Calculated properties

formula  symmetry  theory  log-log slope of magnetic moment versus volume  K [GPa]
Fe2Sb3Te  Pm  DFT (r2SCAN)  3.49  62.3
Ga$_3$MnLa$_3$  No. 12  DFT (r2SCAN)  0.44  50.8
L12 InLa$_3$  -  DFT (r2SCAN)  8.07  36.3
CaCuRhO4  Imma  DFT (r2SCAN)  3.38  117
CrY$_3$B$_7$  No. 63  DFT (r2SCAN)  1.26  165
ZnTi$_2$HfN  No. 123  DFT (r2SCAN)  3.41  165
SnCoBa  No. 129  r2SCAN+rVV10  0.42  36.0
Rh$_5$NiV$_2$  No. 139  DFT (r2SCAN)  7.35  265